We ran r²SCAN+rVV10 on rescaled rev-vdW-DF2 geometries on substitutional Si at a lattice site 4.5 Å below the stepped Rh(211) surface (remark: the same calculation in rev-vdW-DF2 missed its lab check on pure metals; the slab may have a lower magnetic state) and found that its ΔE_sub (Si from Si(s), Rh to Rh(s)) is -1.22 eV.